Relaxed structures from a DFT study of Cr on Ge's site at the perfect screw dislocation in Ge (Fd-3m)

They can include metastable forms and reference structures, such as a clean host or a free molecule. Learned potentials proposed many of the starting structures, and made any amorphous part.

The defect in the dipole's cell (CrGe575, net moment 2 μB), relaxed in r2SCAN:
576
Lattice="21.2816 -19.7002 2.0054 20.7081 19.7002 -2.014 0 0 16.0607" pbc="T T T"
Ge 30.17 10.251 -1.004
Ge 27.836 9.479 -0.774
Ge 13.868 6.903 -0.658
Ge 13.873 9.361 -0.722
Ge 25.522 6.194 -0.561
Ge 16.189 10.206 -0.581
Ge 23.175 10.286 -0.566
Ge 25.487 13.59 -0.607
Ge 18.554 6.139 -0.487
Ge 20.869 6.983 -0.477
Ge 20.858 9.443 -0.522
Ge 16.187 12.667 -0.548
Ge 23.167 12.748 -0.514
Ge 18.502 13.507 -0.471
Ge 18.588 3.681 -0.342
Ge 18.477 15.966 -0.335
Ge 20.783 16.821 -0.313
Ge 20.718 19.276 -0.057
Ge 14.19 -0.473 0.049
Ge 16.447 0.381 -0.033
Ge 40.813 0.405 0.002
Ge 5.838 0.471 0.084
Ge 30.068 0.549 0.288
Ge 25.75 -3.665 0.412
Ge 14.114 -2.938 0.373
Ge 5.715 2.92 0.373
Ge 36.074 3.624 0.399
Ge 33.76 2.758 0.522
Ge 28.069 -2.817 0.558
Ge 8.048 3.67 0.629
Ge 11.825 -6.296 0.747
Ge 11.835 -3.876 0.667
Ge 8.045 6.15 0.733
Ge 30.462 -6.971 0.873
Ge 31.35 6.969 0.878
Ge 10.36 9.419 1.012
Ge 31.356 9.43 0.951
Ge 9.471 -6.988 1.083
Ge 10.36 6.952 1.092
Ge 32.776 -6.168 1.231
Ge 28.996 6.278 1.215
Ge 12.697 10.193 1.238
Ge 32.775 -3.688 1.334
Ge 28.986 3.858 1.294
Ge 26.676 10.289 1.286
Ge 26.674 12.758 1.347
Ge 7.064 -2.775 1.438
Ge 12.754 2.799 1.405
Ge 15.052 6.107 1.399
Ge 17.363 9.402 1.443
Ge 24.35 9.471 1.424
Ge 15.013 13.483 1.448
Ge 22.042 6.168 1.538
Ge 17.372 6.943 1.493
Ge 24.357 7.012 1.457
Ge 19.68 10.244 1.485
Ge 19.669 12.702 1.53
Ge 21.982 13.546 1.519
Ge 4.75 -3.642 1.562
Ge 35.108 -2.938 1.589
Ge 26.707 2.92 1.588
Ge 15.072 3.645 1.551
Ge 10.754 -0.567 1.674
Ge 19.761 2.858 1.702
Ge 22.068 3.708 1.678
Ge 21.95 16.003 1.663
Ge 34.985 -0.489 1.877
Ge 26.632 0.456 1.912
Ge 17.541 -0.45 2.035
Ge 24.375 -0.399 1.994
Ge 2.293 0.432 1.983
Ge 12.971 0.37 1.964
Ge 19.843 0.403 1.983
Ge 37.303 0.375 1.984
Ge 6.974 -0.34 2.115
Ge 20.041 -16.84 2.274
Ge 22.347 -15.984 2.295
Ge 22.235 -3.7 2.304
Ge 17.593 -2.907 2.276
Ge 24.54 -2.845 2.349
Ge 22.32 -13.525 2.433
Ge 19.954 -7.001 2.439
Ge 15.287 -3.754 2.382
Ge 37.258 2.824 2.355
Ge 4.544 3.741 2.386
Ge 17.659 -12.767 2.477
Ge 24.634 -12.685 2.512
Ge 17.647 -10.305 2.529
Ge 19.964 -9.461 2.48
Ge 15.3 -6.212 2.522
Ge 22.269 -6.158 2.452
Ge 15.337 -13.607 2.568
Ge 24.631 -10.224 2.55
Ge 26.954 -6.922 2.623
Ge 10.625 -2.892 2.614
Ge 12.982 -9.497 2.734
Ge 26.949 -9.38 2.688
Ge 12.987 -7.047 2.741
Ge 29.31 -3.654 2.695
Ge 32.547 3.639 2.66
Ge 29.292 -6.127 2.816
Ge 9.2 3.008 2.764
Ge 32.545 6.108 2.803
Ge 30.097 0.594 2.93
Ge 9.103 0.598 3.047
Ge 30.175 10.265 3.017
Ge 33.981 -7.053 3.236
Ge 8.299 -6.13 3.163
Ge 30.196 3.003 3.214
Ge 11.549 6.114 3.172
Ge 8.315 -3.655 3.282
Ge 11.553 3.643 3.315
Ge 27.845 7.019 3.287
Ge 13.865 9.399 3.3
Ge 27.844 9.479 3.273
Ge 31.62 -2.892 3.363
Ge 13.873 6.933 3.365
Ge 16.19 10.214 3.434
Ge 23.172 10.278 3.447
Ge 25.484 13.577 3.395
Ge 18.547 6.131 3.525
Ge 25.523 6.2 3.463
Ge 20.863 6.976 3.534
Ge 20.854 9.435 3.49
Ge 16.181 12.673 3.468
Ge 23.165 12.738 3.497
Ge 18.496 13.516 3.546
Ge 36.281 -3.759 3.592
Ge 3.545 -2.838 3.63
Ge 16.264 2.819 3.618
Ge 25.541 3.742 3.591
Ge 38.589 -2.914 3.695
Ge 23.236 2.893 3.708
Ge 18.576 3.671 3.669
Ge 18.47 15.976 3.685
Ge 20.776 16.826 3.707
Ge 38.534 -0.455 3.935
Ge 27.968 -0.343 3.864
Ge 3.38 -0.394 3.983
Ge 21.005 -0.421 4.022
Ge 16.309 0.372 3.989
Ge 23.288 0.438 3.991
Ge 33.966 0.37 4.013
Ge 40.836 0.399 3.988
Ge 20.694 19.28 3.988
Ge 13.99 -0.49 4.099
Ge 5.638 0.459 4.066
Ge 23.526 -16.817 4.269
Ge 18.863 -16.026 4.317
Ge 18.762 -3.725 4.3
Ge 21.07 -2.877 4.28
Ge 31.751 -0.569 4.303
Ge 18.786 -6.181 4.434
Ge 25.742 -3.642 4.423
Ge 14.113 -2.938 4.388
Ge 5.712 2.923 4.39
Ge 36.066 3.644 4.428
Ge 18.837 -13.565 4.464
Ge 25.806 -13.501 4.523
Ge 21.154 -12.719 4.455
Ge 21.131 -10.254 4.5
Ge 16.472 -9.489 4.548
Ge 23.455 -9.42 4.543
Ge 16.475 -7.03 4.518
Ge 23.45 -6.957 4.488
Ge 28.058 -2.778 4.541
Ge 14.166 -12.789 4.625
Ge 25.77 -6.11 4.582
Ge 11.78 -3.688 4.643
Ge 33.748 2.799 4.572
Ge 28.128 -12.687 4.696
Ge 14.158 -10.334 4.692
Ge 28.13 -10.231 4.708
Ge 11.781 -6.168 4.748
Ge 7.991 3.86 4.685
Ge 8.001 6.28 4.765
Ge 30.466 -6.986 4.893
Ge 31.357 6.95 4.882
Ge 30.459 -9.446 4.968
Ge 10.365 9.428 5.029
Ge 31.356 9.417 4.961
Ge 9.466 -6.968 5.109
Ge 10.356 6.967 5.101
Ge 32.821 -6.298 5.23
Ge 29.042 6.149 5.244
Ge 32.83 -3.878 5.308
Ge 29.044 3.67 5.348
Ge 12.694 10.212 5.284
Ge 26.659 10.314 5.299
Ge 7.075 -2.817 5.419
Ge 15.051 6.091 5.412
Ge 24.344 9.472 5.44
Ge 26.658 12.77 5.366
Ge 12.764 2.76 5.453
Ge 17.371 6.937 5.509
Ge 24.348 7.012 5.474
Ge 17.363 9.399 5.457
Ge 19.682 10.242 5.498
Ge 19.673 12.703 5.541
Ge 15.016 13.485 5.472
Ge 21.99 13.55 5.53
Ge 4.756 -3.662 5.563
Ge 35.109 -2.941 5.602
Ge 26.711 2.92 5.605
Ge 15.08 3.624 5.57
Ge 22.034 6.172 5.552
Ge 9.072 0.551 5.689
Ge 19.753 2.859 5.713
Ge 22.059 3.713 5.689
Ge 21.961 16.01 5.674
Ge 35.184 -0.478 5.926
Ge 26.833 0.471 5.893
Ge 17.535 -0.456 6.001
Ge 6.856 -0.388 5.979
Ge 24.513 -0.39 6.003
Ge 19.819 0.403 5.971
Ge 37.442 0.371 6.006
Ge 12.854 0.325 6.128
Ge 2.288 0.434 6.054
Ge 20.046 -16.848 6.283
Ge 22.357 -16.012 6.298
Ge 22.246 -3.692 6.324
Ge 17.587 -2.91 6.284
Ge 22.328 -13.554 6.446
Ge 19.953 -6.996 6.45
Ge 15.283 -3.761 6.401
Ge 24.558 -2.836 6.375
Ge 37.272 2.815 6.36
Ge 4.541 3.742 6.4
Ge 17.66 -12.754 6.497
Ge 24.637 -12.689 6.526
Ge 17.65 -10.292 6.541
Ge 19.97 -9.454 6.519
Ge 15.302 -6.219 6.531
Ge 22.273 -6.153 6.473
Ge 15.341 -13.595 6.596
Ge 24.63 -10.227 6.569
Ge 26.949 -6.951 6.629
Ge 9.201 2.875 6.63
Ge 12.978 -9.497 6.72
Ge 26.962 -9.417 6.694
Ge 12.979 -7.037 6.705
Ge 29.27 -3.661 6.678
Ge 32.508 3.639 6.709
Ge 29.274 -6.132 6.823
Ge 10.627 -3.021 6.777
Ge 32.525 6.113 6.829
Ge 31.719 -0.614 6.945
Ge 30.172 10.251 7.026
Ge 10.725 -0.612 7.062
Ge 8.278 -6.127 7.188
Ge 31.622 -3.025 7.23
Ge 11.529 6.109 7.179
Ge 33.976 -7.031 7.303
Ge 8.276 -3.657 7.331
Ge 11.512 3.636 7.299
Ge 27.835 7.029 7.251
Ge 13.873 9.363 7.308
Ge 27.838 9.479 7.256
Ge 30.198 2.876 7.379
Ge 13.868 6.904 7.372
Ge 16.19 10.207 7.449
Ge 25.488 13.59 7.423
Ge 18.554 6.139 7.543
Ge 25.522 6.195 7.469
Ge 20.858 9.443 7.508
Ge 23.175 10.286 7.464
Ge 16.188 12.668 7.483
Ge 23.167 12.748 7.516
Ge 36.278 -3.758 7.605
Ge 3.567 -2.841 7.636
Ge 16.282 2.827 7.644
Ge 25.536 3.737 7.609
Ge 20.869 6.983 7.553
Ge 18.502 13.509 7.559
Ge 38.583 -2.91 7.721
Ge 23.228 2.892 7.714
Ge 18.587 3.681 7.689
Ge 18.477 15.967 7.696
Ge 20.783 16.823 7.717
Ge 33.849 0.323 7.877
Ge 38.531 -0.456 8.004
Ge 3.521 -0.392 8.006
Ge 20.981 -0.422 8.01
Ge 27.853 -0.385 8.029
Ge 16.448 0.38 7.998
Ge 23.282 0.435 7.956
Ge 40.813 0.405 8.033
Ge 20.718 19.278 7.975
Ge 14.19 -0.474 8.08
Ge 5.839 0.473 8.114
Ge 23.516 -16.807 8.301
Ge 18.868 -16.032 8.327
Ge 18.756 -3.727 8.314
Ge 21.062 -2.877 8.291
Ge 30.07 0.551 8.319
Ge 21.153 -12.722 8.441
Ge 25.754 -3.656 8.442
Ge 14.116 -2.939 8.403
Ge 5.715 2.922 8.403
Ge 36.073 3.625 8.429
Ge 18.844 -13.574 8.472
Ge 25.807 -13.499 8.546
Cr 21.153 -10.268 8.509
Ge 16.469 -7.032 8.535
Ge 23.463 -6.963 8.501
Ge 18.785 -6.187 8.454
Ge 14.15 -12.775 8.644
Ge 16.475 -9.492 8.569
Ge 23.463 -9.42 8.573
Ge 25.78 -6.117 8.595
Ge 28.074 -2.813 8.589
Ge 33.758 2.758 8.553
Ge 14.147 -10.306 8.707
Ge 11.837 -3.876 8.697
Ge 8.047 3.672 8.66
Ge 28.122 -12.665 8.764
Ge 28.127 -10.211 8.757
Ge 11.827 -6.296 8.777
Ge 8.046 6.151 8.764
Ge 30.463 -6.97 8.902
Ge 31.35 6.97 8.908
Ge 30.464 -9.438 8.984
Ge 10.361 9.421 9.043
Ge 31.358 9.431 8.982
Ge 9.473 -6.988 9.114
Ge 10.361 6.953 9.123
Ge 28.997 6.278 9.245
Ge 32.778 -6.167 9.261
Ge 28.987 3.859 9.325
Ge 12.698 10.194 9.269
Ge 26.677 10.289 9.316
Ge 32.776 -3.688 9.364
Ge 12.753 2.799 9.435
Ge 15.052 6.108 9.43
Ge 26.675 12.758 9.377
Ge 7.065 -2.775 9.468
Ge 17.372 6.943 9.523
Ge 24.357 7.012 9.488
Ge 17.363 9.402 9.473
Ge 24.35 9.472 9.453
Ge 19.68 10.244 9.515
Ge 15.014 13.484 9.478
Ge 21.983 13.547 9.549
Ge 4.75 -3.641 9.592
Ge 35.109 -2.937 9.62
Ge 26.708 2.921 9.619
Ge 15.072 3.646 9.581
Ge 22.042 6.168 9.568
Ge 19.669 12.703 9.561
Ge 10.755 -0.567 9.703
Ge 19.761 2.857 9.732
Ge 22.067 3.708 9.708
Ge 21.95 16.004 9.694
Ge 34.985 -0.488 9.908
Ge 26.633 0.457 9.943
Ge 24.375 -0.398 10.025
Ge 2.292 0.439 10.016
Ge 12.971 0.37 9.994
Ge 19.842 0.403 10.013
Ge 37.303 0.376 10.015
Ge 17.541 -0.453 10.066
Ge 6.974 -0.34 10.145
Ge 20.04 -16.839 10.304
Ge 22.347 -15.987 10.326
Ge 22.237 -3.701 10.334
Ge 17.595 -2.91 10.308
Ge 15.287 -3.756 10.413
Ge 24.542 -2.844 10.379
Ge 37.257 2.825 10.385
Ge 4.545 3.742 10.417
Ge 22.317 -13.524 10.454
Ge 17.658 -12.761 10.501
Ge 24.633 -12.68 10.541
Ge 19.961 -9.466 10.501
Ge 19.953 -7.003 10.473
Ge 22.269 -6.16 10.477
Ge 15.337 -13.606 10.598
Ge 17.643 -10.297 10.568
Ge 24.654 -10.217 10.576
Ge 15.301 -6.214 10.551
Ge 10.626 -2.893 10.643
Ge 26.97 -9.377 10.727
Ge 26.959 -6.92 10.653
Ge 29.312 -3.651 10.726
Ge 32.547 3.639 10.691
Ge 12.984 -9.498 10.766
Ge 12.989 -7.047 10.771
Ge 29.297 -6.125 10.847
Ge 9.201 3.008 10.794
Ge 32.544 6.109 10.834
Ge 30.097 0.594 10.961
Ge 30.174 10.265 11.048
Ge 9.104 0.598 11.077
Ge 8.299 -6.13 11.192
Ge 30.196 3.004 11.245
Ge 11.55 6.115 11.202
Ge 33.982 -7.052 11.267
Ge 8.315 -3.655 11.313
Ge 11.553 3.644 11.345
Ge 27.844 7.019 11.317
Ge 13.865 9.399 11.331
Ge 27.844 9.479 11.303
Ge 31.623 -2.89 11.394
Ge 13.873 6.933 11.395
Ge 25.483 13.577 11.425
Ge 25.523 6.201 11.493
Ge 20.854 9.435 11.52
Ge 16.191 10.215 11.465
Ge 23.172 10.278 11.476
Ge 16.181 12.674 11.498
Ge 23.165 12.738 11.527
Ge 36.283 -3.757 11.623
Ge 16.264 2.818 11.648
Ge 25.541 3.743 11.621
Ge 18.547 6.131 11.556
Ge 20.863 6.976 11.564
Ge 18.496 13.517 11.576
Ge 38.59 -2.911 11.726
Ge 3.545 -2.837 11.66
Ge 23.236 2.893 11.739
Ge 18.576 3.67 11.7
Ge 18.471 15.977 11.715
Ge 20.776 16.827 11.738
Ge 27.969 -0.344 11.895
Ge 38.536 -0.453 11.966
Ge 3.38 -0.392 12.014
Ge 16.309 0.371 12.019
Ge 23.288 0.439 12.021
Ge 33.967 0.372 12.044
Ge 40.837 0.404 12.019
Ge 20.694 19.281 12.018
Ge 13.99 -0.49 12.129
Ge 21.005 -0.421 12.052
Ge 5.638 0.46 12.096
Ge 23.524 -16.807 12.308
Ge 18.862 -16.024 12.347
Ge 18.764 -3.726 12.333
Ge 21.071 -2.877 12.309
Ge 31.752 -0.567 12.334
Ge 14.112 -2.939 12.417
Ge 5.713 2.923 12.421
Ge 18.835 -13.563 12.488
Ge 25.807 -13.5 12.55
Ge 21.151 -12.716 12.476
Ge 21.133 -10.252 12.521
Ge 16.474 -7.029 12.548
Ge 23.452 -6.958 12.512
Ge 18.787 -6.184 12.473
Ge 25.743 -3.642 12.453
Ge 36.068 3.646 12.458
Ge 16.468 -9.488 12.59
Ge 23.46 -9.421 12.563
Ge 25.772 -6.11 12.613
Ge 28.059 -2.778 12.572
Ge 33.749 2.8 12.602
Ge 14.165 -12.788 12.655
Ge 28.129 -12.686 12.727
Ge 14.156 -10.333 12.726
Ge 28.14 -10.229 12.748
Ge 11.779 -3.688 12.674
Ge 7.992 3.86 12.716
Ge 11.781 -6.168 12.778
Ge 8.002 6.28 12.795
Ge 30.469 -6.985 12.926
Ge 31.356 6.95 12.912
Ge 30.466 -9.445 13.002
Ge 31.353 9.417 12.993
Ge 9.466 -6.968 13.14
Ge 10.357 6.968 13.132
Ge 10.369 9.429 13.062
Ge 32.823 -6.296 13.261
Ge 32.832 -3.876 13.339
Ge 29.041 6.149 13.274
Ge 12.696 10.212 13.316
Ge 26.658 10.314 13.329
Ge 7.074 -2.817 13.449
Ge 29.043 3.67 13.379
Ge 15.05 6.091 13.442
Ge 26.657 12.771 13.396
Ge 12.763 2.76 13.482
Ge 17.37 6.936 13.54
Ge 24.348 7.012 13.504
Ge 17.363 9.399 13.487
Ge 24.343 9.472 13.47
Ge 19.682 10.242 13.529
Ge 15.016 13.485 13.503
Ge 4.756 -3.662 13.592
Ge 35.111 -2.939 13.633
Ge 26.71 2.92 13.635
Ge 15.08 3.623 13.6
Ge 22.034 6.172 13.582
Ge 19.673 12.703 13.571
Ge 21.99 13.549 13.56
Ge 9.072 0.55 13.719
Ge 19.753 2.859 13.743
Ge 22.059 3.713 13.719
Ge 21.961 16.009 13.704
Ge 26.833 0.472 13.924
Ge 17.535 -0.455 14.031
Ge 35.187 -0.475 13.956
Ge 6.856 -0.389 14.009
Ge 24.514 -0.39 14.034
Ge 19.819 0.403 14.001
Ge 37.444 0.377 14.037
Ge 2.288 0.437 14.085
Ge 12.854 0.325 14.158
Ge 20.047 -16.842 14.313
Ge 22.353 -15.992 14.337
Ge 17.586 -2.91 14.315
Ge 15.281 -3.76 14.431
Ge 22.247 -3.69 14.353
Ge 24.559 -2.837 14.405
Ge 37.279 2.821 14.39
Ge 4.541 3.741 14.43
Ge 22.326 -13.531 14.473
Ge 17.66 -12.755 14.523
Ge 19.969 -9.452 14.537
Ge 19.961 -6.993 14.488
Ge 22.278 -6.15 14.497
Ge 15.341 -13.594 14.626
Ge 24.641 -12.69 14.555
Ge 17.651 -10.295 14.576
Ge 24.632 -10.231 14.589
Ge 15.299 -6.218 14.56
Ge 26.959 -9.417 14.725
Ge 12.977 -7.037 14.735
Ge 26.95 -6.951 14.66
Ge 29.271 -3.661 14.709
Ge 9.202 2.874 14.661
Ge 32.508 3.638 14.74
Ge 12.974 -9.497 14.752
Ge 10.627 -3.021 14.807
Ge 29.273 -6.133 14.854
Ge 32.524 6.113 14.859
Ge 31.72 -0.614 14.976
Ge 10.725 -0.612 15.092
Ge 8.278 -6.127 15.218
Ge 11.529 6.108 15.209
Ge 33.976 -7.031 15.335
Ge 31.622 -3.024 15.261
Ge 11.512 3.635 15.329
Ge 27.834 7.029 15.281
Ge 8.276 -3.657 15.361
Ge 30.198 2.875 15.409
Ge 36.279 -3.758 15.636
Ge 25.535 3.737 15.639
Ge 3.567 -2.843 15.665
Ge 16.282 2.827 15.674
Ge 23.228 2.892 15.744
Ge 38.583 -2.91 15.752
Ge 33.849 0.323 15.907
Ge 38.532 -0.456 16.034
Ge 3.521 -0.395 16.034
Ge 20.981 -0.422 16.04
Ge 23.282 0.435 15.986
Ge 27.851 -0.388 16.059
Ge 23.515 -16.805 16.331
Ge 18.756 -3.725 16.345
Ge 21.063 -2.876 16.321
Ge 18.875 -16.02 16.358
Ge 18.841 -13.562 16.503
Ge 21.155 -12.72 16.491
Ge 21.146 -10.263 16.538
Ge 23.45 -6.961 16.531
Ge 18.781 -6.186 16.484
Ge 25.808 -13.5 16.576
Ge 16.473 -9.49 16.599
Ge 23.462 -9.421 16.583
Ge 16.466 -7.03 16.565
Ge 25.771 -6.127 16.625
Ge 14.149 -12.776 16.675
Ge 14.145 -10.308 16.736
Ge 28.122 -12.665 16.793
Ge 28.125 -10.211 16.788
Ge 30.463 -9.438 17.014
